crystal	space group	system	functional	result
monoclinic RhCo	C2/m	(001)-oriented surface, 4.3 Å thick film	DFT-PBEsol	mean distance to the nearest neighbour 2.478 Å; distance between the film's outermost nuclei 2.963 Å; shortest distance between two atoms 2.478 Å
tetragonal Cr3Si4	I4/mmm	Al-for-Si substitution (Al_Si) (next to 6 Cr and 4 Si), on 1 of 20 sublattice sites	PBEsol+DMFT	largest lasting moment of a d shell in the paramagnet 0.183 μB; largest instantaneous moment of a d shell 1.901 μB
monoclinic Ti8C6SbAs	P2/m	-	PET-MAD-S 1.6 (machine-learned potential)	bulk modulus 185 GPa
orthorhombic MgVO3	Cmcm	Co-for-Mg substitution (Co_Mg), on 1 of 6 sublattice sites	HISS	calculated widest gap near the Fermi level 5.379 eV; calculated gap between filled and empty levels 5.379 eV; net spin moment of the cell 9 μB; largest spin moment on one atom 2.656 μB